Calculated properties

According to r2SCAN, AgSbTeO₆ (space group P3̄1c, #163) has a mean LO phonon frequency ωLO of 48 meV. At the r2SCAN+rVV10 and r2SCAN level, SrLaAsTe (space group R3m, #160) shows a mean LO phonon frequency ωLO of 23 meV. According to r2SCAN, Bi₁₂SnO₂₀ (space group I23, #197) has a mean LO phonon frequency ωLO of 46 meV. At the r2SCAN level, CaSbF₅ (space group Cc, #9) shows a mean LO phonon frequency ωLO of 52 meV. At the r2SCAN level, YAlO₃ (space group Pmc2₁, #26) shows a mean LO phonon frequency ωLO of 78 meV. At the r2SCAN level, Ca3ZnON2 (space group P4/mmm) shows a mean LO phonon frequency ωLO of 58 meV. At the r2SCAN level, CoZr₆Cl₁₅ (space group Im3̄m, #229) shows a mean LO phonon frequency ωLO of 34 meV. According to r2SCAN+rVV10 and r2SCAN, FeTa₂S₆ (space group Cm, #8) has a mean LO phonon frequency ωLO of 28 meV. According to r2SCAN+rVV10 and r2SCAN, AgAlGeSe4 (space group I-4) has a mean LO phonon frequency ωLO of 30 meV. At the r2SCAN level, Ba2ErSbO6 (space group Fm-3m) shows a mean LO phonon frequency ωLO of 56 meV. According to r2SCAN, Al₂S₃ (space group R3̄c, #167) has a mean LO phonon frequency ωLO of 56 meV. According to r2SCAN, Ag₂TiTeO₆ (space group R3, #146) has a mean LO phonon frequency ωLO of 56 meV. According to r2SCAN, chalcopyrite MgSiP₂ (space group I4̄2d, #122) has a mean LO phonon frequency ωLO of 55 meV. According to r2SCAN, BiSc(BO₃)₂ (space group R3̄, #148) has a mean LO phonon frequency ωLO of 63 meV. At the r2SCAN+rVV10 and r2SCAN level, Ca₃AsP (space group P2₁/c, #14) shows a mean LO phonon frequency ωLO of 32 meV. At the r2SCAN+rVV10 and r2SCAN level, BaLaAgTe₃ (space group Cmcm, #63) shows a mean LO phonon frequency ωLO of 17 meV. At the r2SCAN+rVV10 and r2SCAN level, SrAs (space group P6̄2m, #189) shows a mean LO phonon frequency ωLO of 23 meV. According to r2SCAN, Al₄C₂SeS (space group I4̄, #82) has a mean LO phonon frequency ωLO of 69 meV. According to r2SCAN+rVV10 and r2SCAN, Ba2HgS5 (space group Pnma) has a mean LO phonon frequency ωLO of 24 meV. According to r2SCAN+rVV10 and r2SCAN, Ba₄TiSb₄ (space group P4₂/nmc, #137) has a mean LO phonon frequency ωLO of 16 meV. According to r2SCAN, BaErCuS₃ (space group Cmcm, #63) has a mean LO phonon frequency ωLO of 30 meV. According to r2SCAN, delafossite NdCuO₂ has a mean LO phonon frequency ωLO of 46 meV. At the r2SCAN level, A-type Pr2O3 (space group P-3m1) shows a mean LO phonon frequency ωLO of 62 meV. According to r2SCAN, Y3PO3 (space group C2/m) has a mean LO phonon frequency ωLO of 52 meV.